Calculated properties

formula & system & method & remark & result \\
\hline
polar orthorhombic (Pca21) HfO2 with Zr on 75% of the cation sites & stress-free, one quasi-random Zr24Hf8O64 cell & DFT (r2SCAN) & - & lattice constant a 5.277 Å; lattice constant b 5.061 Å; lattice constant c 5.088 Å \\
layered hexagonal (held flat) AlN with Mg on 8.33% of the cation sites and O on 8.33% of the anion sites & stress-free, one quasi-random Al44Mg4N44O4 cell & DFT (r2SCAN) & not checked against measurements & lattice constant a 3.306 Å; lattice constant c 4.157 Å \\
layered hexagonal (held flat) Al0.83Sc0.17N with La on 12.5% of the cation sites & stress-free, one quasi-random Al34Sc8La6N48 cell & DFT (PBEsol) & not checked against measurements & lattice constant a 3.517 Å; lattice constant c 4.335 Å \\
zinc blende AlN with Ca on 4.17% of the cation sites and Hf on 4.17% of the cation sites & stress-free, one quasi-random Al44Ca2Hf2N48 cell & DFT (PBEsol) & not checked against measurements & lattice constant a 4.433 Å \\
zb-Al$_{0.67}$Sc$_{0.33}$N with 6.25% of the cations replaced by Zn and 2.08% of the N sites left vacant for charge compensation & cell and ions relaxed to zero stress, single Al$_{29}$Sc$_{16}$Zn$_{3}$N$_{47}$ SQS cell & r2SCAN+rVV10 & not checked against measurements & lattice constant a 4.541 Å \\
Al$_{0.83}$Sc$_{0.17}$N with 16.7% cation-site Gd doping in the layered-hexagonal (h-BN-type) phase, layers held planar & cell and ions relaxed to zero stress, single Al$_{32}$Sc$_{8}$Gd$_{8}$N$_{48}$ SQS cell & r2SCAN+rVV10 & not checked against measurements & lattice constant a 3.478 Å; lattice constant c 4.464 Å \\
HfO$_{2}$ (polar orthorhombic Pca2₁) doped with Mg on 6.25% of the cation sublattice and charge-balanced by vacancies on 3.12% of O sites & (001) film, ε$_{xx}$ = ε$_{yy}$ = +2%, single SQS cell (Hf$_{30}$Mg$_{2}$O$_{62}$) & DFT (r2SCAN) & not checked against measurements & lattice constant a 5.324 Å; lattice constant b 5.135 Å; lattice constant c 5.019 Å \\
anatase-phase TiO$_{2}$ with 2 La substituted for Ti and 1 O atom removed in a cell of 8 formula units & most stable arrangement identified, P1 cell fully relaxed at 0 GPa, ideal anatase axis convention with a ≤ b & DFT (PBEsol) & not checked against measurements; the anatase cell is probably only metastable; the anatase cell is partly reconstructed & lattice constant a 3.735 Å; lattice constant b 3.985 Å; lattice constant c 10.850 Å; volume per formula unit 39.66 Å³; largest deviation of a cell angle from 90° 9.5 degrees \\